Simulation summary

BaPb2Ag3O6 [C2/m, no. 12]; LDA; volume 15.0 Å³ per atom